Q: What does r²SCAN give for Hf3Ti2Zn3 [Immm]?
A: The minimum titanium–zinc bond distance d_min is 2.73 angstrom and the minimum hafnium–zinc bond distance d_min is 2.82 angstrom.

Q: What does r²SCAN give for Sc3SiSe [P2_1/m]?
A: The minimum scandium–selenium bond distance d_min is 2.68 angstrom and the minimum scandium–silicon bond distance d_min is 2.76 angstrom.

Q: What does r²SCAN give for CaY2H8 [Immm]?
A: The shortest H–H distance is 2.18 angstrom, the minimum yttrium–hydrogen bond distance d_min is 2.20 angstrom and the minimum calcium–hydrogen bond distance d_min is 2.24 angstrom.

Q: What does r2SCAN+U give for RbFe3(CO3)4 [C2]?
A: The minimum carbon–oxygen bond distance d_min is 1.25 angstrom, the minimum iron–oxygen bond distance d_min is 1.96 angstrom and the minimum rubidium–oxygen bond distance d_min is 2.66 angstrom.

Q: What does r2SCAN+rVV10 give for RbCr2Se4 [C2/m]?
A: The minimum chromium–selenium bond distance d_min is 2.51 angstrom and the minimum rubidium–selenium bond distance d_min is 3.39 angstrom.

Q: What does r2SCAN+rVV10 give for CsNaHg2Br6 [R-3]?
A: The minimum mercury–bromine bond distance d_min is 2.82 angstrom, the minimum sodium–bromine bond distance d_min is 2.92 angstrom and the minimum cesium–bromine bond distance d_min is 3.60 angstrom.

Task: estimate the r2SCAN+U result for K2NpMoO6 [I4/mmm].
Answer: minimum molybdenum–oxygen bond distance d_min 2.00 angstrom, minimum neptunium–oxygen bond distance d_min 2.02 angstrom and minimum potassium–oxygen bond distance d_min 2.90 angstrom

Q: What does r²SCAN give for Li5TcO6 [C2/m]?
A: The minimum technetium–oxygen bond distance d_min is 1.87 angstrom and the minimum lithium–oxygen bond distance d_min is 2.03 angstrom.